Compound	System	Theory	Remark	Result
O dangling bond (backed by one Ge) near the interface of GeO2 on Ge(001)	5.0 Å into the amorphous GeO2 from interface 2, total charge 0, reaction: O-H + H′2 → O-H′ + HH′	r2SCAN+rVV10	one path at one site in one model; not checked against measurements	activation energy of the forward reaction 2.77 eV; activation energy of the reverse reaction 2.77 eV; energy of reaction (final minus initial state) 0.00 eV
amorphous phase of In-Ga-Zn-O with 4:2:3 cation stoichiometry	O atom (bonded to 1 In and 3 Zn; 2.79 Å from the defect) at interstitial H (charge -1; as H on metal; nearest metals In at 1.7 Å, In at 2.4 Å, In at 3.1 Å, Zn at 3.3 Å and Zn at 3.6 Å)	LAK on r2SCAN geometries	such values missed their lab check; a learned potential made the glass; usually not the lowest form at this charge; the sign means little, as η is near 1	nuclear quadrupole coupling constant C_Q of ¹⁷O -1.55 MHz